Calculated properties

crystal; case; functional; remark; result
reaction Ru(EtCp)2* → Ru(cyclo[C(CHCH3)CHCHCHCH])(EtCp)* + H* on Al-terminated RuAl(100) precovered with 22.3 Ru per nm²; supercell area of 1.61 nm²; harmonic transition-state theory on RPBE//rev-vdW-DF2; "the search may have missed a lower arrangement of the layer; may be too fast, as any rise to the separated fragments isn't counted"; log10 of the reaction probability per collision from the gas (300 °C) 0.0
reaction Si2Cl6* → 2 SiCl3* on Co/Si-terminated CoSi(100) precovered with 1.9 (Cp) per nm²; supercell area of 1.56 nm²; harmonic transition-state theory on RPBE//rev-vdW-DF2; "the barrier may be far too high, as the path may not begin at the reactant's lowest pose; may be too fast, as any rise to the separated fragments isn't counted"; log10 of the reaction probability per collision from the gas (300 °C, if the layer doesn't block it) -24.9
the reaction CH3OH* → CH2OH* + H* on Rh(111) precovered with 3.0 PF3 per nm²; 1.01 nm² cell; harmonic transition-state theory on optB88-vdW//rev-vdW-DF2; "the same calculation in rev-vdW-DF2 missed its lab check on clean surfaces' barriers; any barrier to entering the layer is left out"; log10 of the reaction probability per collision from the gas (300 °C, if the layer doesn't block it) -2.5
HCOOH(a) → COOH(a) + H(a) on the Ru(0001) surface with a preadsorbed oxygen density of 5.9 atoms/nm²; supercell area of 1.02 nm²; harmonic transition-state theory on optB88-vdW//rev-vdW-DF2; "the same calculation in rev-vdW-DF2 missed its lab check on clean surfaces' barriers; the barrier may be too high, as the path starts above the reactants' lowest state; any barrier to entering the layer is left out"; log10 of the reaction probability per collision from the gas (300 °C, if the layer doesn't block it) -3.2
*H2O → *OH + *H on C6H6*-precovered Mo(321), 1.2 C6H6* nm⁻²; supercell area of 1.67 nm²; harmonic transition-state theory on r2SCAN+rVV10//rev-vdW-DF2; "the same calculation in rev-vdW-DF2 missed its lab check on clean surfaces' barriers; any barrier to entering the layer is left out"; log10 of the reaction probability per collision from the gas (300 °C, if the layer doesn't block it) 0.0
reaction Ni(iPr-amd)2* → Ni(iPr-amd)* + iPr-amd* on Al/Ni-terminated NiAl(110) precovered with 2.4 CH3 per nm²; 1.64 nm² cell, iPr-amd: N,N'-diisopropylacetamidinate; harmonic transition-state theory on rev-vdW-DF2; "this method missed its lab check on clean surfaces' barriers; any barrier to entering the layer is left out; only an estimate, as no saddle converged; may be too fast, as any rise to the separated fragments isn't counted"; log10 of the reaction probability per collision from the gas (300 °C, if the layer doesn't block it) 0.0
the reaction Al(CH3)2Cl* → Al(CH3)2* + Cl* on Al-terminated θ-CuAl2(001) precovered with 6.8 I per nm²; 1.46 nm² cell; harmonic transition-state theory on RPBE//rev-vdW-DF2; "the saddle has no imaginary mode on a rigid slab; the surface itself rearranges; any barrier to entering the layer is left out; may be too fast, as any rise to the separated fragments isn't counted"; log10 of the reaction probability per collision from the gas (300 °C, if the layer doesn't block it) -19.0
reaction Ti(N(CH3)2)3(Cp)* → Ti(cyclo[CCHCHCHCH])(N(CH3)2)3* + H* on Si-terminated C54-TiSi2(111) precovered with 8.8 Cl per nm²; supercell area of 1.82 nm²; harmonic transition-state theory on optB88-vdW//rev-vdW-DF2; "the same calculation in rev-vdW-DF2 missed its lab check on clean surfaces' barriers; the surface itself rearranges; counts from the reactant's rearranged layer; the top may be too high, as its layer is in a higher form than the reactant's; may include a further rebuilding of the surface; may be too fast, as any rise to the separated fragments isn't counted"; log10 of the reaction probability per collision from the gas (300 °C, if the layer doesn't block it) -20.3
RuCl4(ads) → RuCl3(ads) + Cl(ads) over H-precovered (12.3 per nm²) Ru/Si-terminated RuSi(110) of the CsCl type; supercell area of 0.97 nm²; harmonic transition-state theory on rev-vdW-DF2; "this method missed its lab check on clean surfaces' barriers; the saddle has no imaginary mode on a rigid slab; the layer rearranges into a higher form than its reference, and a lower one may exist; may be too fast, as any rise to the separated fragments isn't counted"; log10 of the reaction probability per collision from the gas (300 °C, if the layer doesn't block it) 0.0
reaction MoH2Cp2* → MoHCp2* + H* on Si-terminated tetragonal MoSi2(112) precovered with 4.8 CH3 per nm²; supercell area of 1.65 nm²; harmonic transition-state theory on RPBE//rev-vdW-DF2; "the surface itself rearranges; the layer rearranges into a higher form than its reference, and a lower one may exist; may be too fast, as any rise to the separated fragments isn't counted"; log10 of the reaction probability per collision from the gas (300 °C, if the layer doesn't block it) -30.4
reaction Si3H8* → SiH3SiHSiH3* + H* on Ni-terminated δ-Ni2Si(100) (axes b < a < c) precovered with 2.9 CH2CHCH2 per nm²; supercell area of 1.05 nm²; harmonic transition-state theory on RPBE//rev-vdW-DF2; the layer rearranges into a higher form than its reference, and a lower one may exist; log10 of the reaction probability per collision from the gas (300 °C, if the layer doesn't block it) -6.5
elementary step Ti(CH3)Cl3* → Ti(CH2)Cl3* + H* on Al3Ti(110) (Al termination) with C2H5 pre-adsorbed at 5.7 per nm²; supercell area of 1.4 nm²; harmonic transition-state theory on optB88-vdW//rev-vdW-DF2; "the same calculation in rev-vdW-DF2 missed its lab check on clean surfaces' barriers; the layer rearranges into a higher form than its reference, and a lower one may exist; a lower path may have been missed; may be too fast, as any rise to the separated fragments isn't counted"; log10 of the reaction probability per collision from the gas (300 °C, if the layer doesn't block it) -17.7
the reaction Si3H8* → SiH3SiHSiH3* + H* on Si-terminated Mo3Si(110) precovered with 7.4 Br per nm²; 1.35 nm² cell; harmonic transition-state theory on optB88-vdW//rev-vdW-DF2; "the same calculation in rev-vdW-DF2 missed its lab check on clean surfaces' barriers; the saddle has no imaginary mode on a rigid slab"; log10 of the reaction probability per collision from the gas (300 °C, if the layer doesn't block it) -13.1
the reaction Co(CH2CHCH2)(CO)3* → Co(CH2CHCH2)(CO)2* + CO* on Si-terminated CoSi2(111) precovered with 5.4 CH3 per nm²; 1.49 nm² cell; harmonic transition-state theory on optB88-vdW//rev-vdW-DF2; "the same calculation in rev-vdW-DF2 missed its lab check on clean surfaces' barriers; the surface itself rearranges; any barrier to entering the layer is left out; only an estimate, as no saddle converged; may be too fast, as any rise to the separated fragments isn't counted"; log10 of the reaction probability per collision from the gas (300 °C, if the layer doesn't block it) -0.8
Si2Cl6* → SiCl2SiCl3* + Cl* step on a NiSi(111) slab with Ni/Si termination and 1.9 acac per nm² already adsorbed; 1.54 nm² cell, acac: acetylacetonate; harmonic transition-state theory on RPBE//rev-vdW-DF2; may be too fast, as any rise to the separated fragments isn't counted; log10 of the reaction probability per collision from the gas (300 °C, if the layer doesn't block it) -21.5
the reaction Ir(hfac)(CO)2* → Ir(hfac)(CO)* + CO* on Ir(111) precovered with 4.3 C2H5 per nm²; 1.61 nm² cell, hfac: hexafluoroacetylacetonate; harmonic transition-state theory on RPBE//rev-vdW-DF2; "any barrier to entering the layer is left out; may be too fast, as any rise to the separated fragments isn't counted"; log10 of the reaction probability per collision from the gas (300 °C, if the layer doesn't block it) -21.4
the reaction Nb(CH3)3Cl2* → Nb(CH3)3Cl* + Cl* on Si-terminated NbSi2(10-12) precovered with 9.8 H per nm²; 1.53 nm² cell; harmonic transition-state theory on optB88-vdW//rev-vdW-DF2; "the same calculation in rev-vdW-DF2 missed its lab check on clean surfaces' barriers; the saddle has no imaginary mode on a rigid slab; the surface itself rearranges; the layer rearranges into a higher form than its reference, and a lower one may exist; may be too fast, as any rise to the separated fragments isn't counted"; log10 of the reaction probability per collision from the gas (300 °C, if the layer doesn't block it) -4.5
splitting of surface-bound SiHCl3 into adsorbed SiCl3 and one hydrogen adatom on the silicon-terminated (10-12) face of TaSi2 precovered with 6.5 iodine atoms per square nanometer; supercell area of 1.53 nm²; harmonic transition-state theory on rev-vdW-DF2; "this method missed its lab check on clean surfaces' barriers; the barrier may be too high, as the path starts above the reactants' lowest state; the surface itself rearranges; the layer rearranges into a higher form than its reference, and a lower one may exist; the search may have missed a lower arrangement of the layer; may be too fast, as any rise to the separated fragments isn't counted"; log10 of the reaction probability per collision from the gas (300 °C, if the layer doesn't block it) -27.2
the reaction WCl5* → WCl4* + Cl* on Si-terminated tetragonal WSi2(112) precovered with 7.2 H per nm²; 1.24 nm² cell; harmonic transition-state theory on optB88-vdW//rev-vdW-DF2; "the same calculation in rev-vdW-DF2 missed its lab check on clean surfaces' barriers; the surface itself rearranges; the layer rearranges into a higher form than its reference, and a lower one may exist; may be too fast, as any rise to the separated fragments isn't counted"; log10 of the reaction probability per collision from the gas (300 °C, if the layer doesn't block it) 0.0
reaction ScCp2Cl* → ScCpCl* + (Cp)* on Al/Sc-terminated Al3Sc(111) precovered with 6.9 CH3 per nm²; supercell area of 2.03 nm²; harmonic transition-state theory on RPBE//rev-vdW-DF2; "the barrier may be far too high, as the path may not begin at the reactant's lowest pose; DFT didn't follow the whole path; may be too fast, as any rise to the separated fragments isn't counted"; log10 of the reaction probability per collision from the gas (300 °C, if the layer doesn't block it) -35.3